formula & system & functional & remark & mean NN distance dNN of Ta [angstrom] & smallest first-neighbour distance around tantalum [angstrom] & d_max(Ta–NN) [angstrom] & displacement Δr of Ta relative to the host lattice site [angstrom] & average first-shell distance around the replaced atom in the undoped lattice [angstrom] & average relative lattice constant change expected on relaxing the supercell [%] \\
\hline
InGaZnO4 (R3m) with [Ta_Zn] = 7.7×10²⁰ cm⁻³ (6.25% of all Zn sites) & crystal with Ga and Zn in separate layers, periodic array of neutral dopants, at the undoped r2SCAN lattice, site symmetry m & r²SCAN & not checked against measurements & 1.877 & 1.875 & 1.883 & 0.02 & 1.987 & 0.525 \\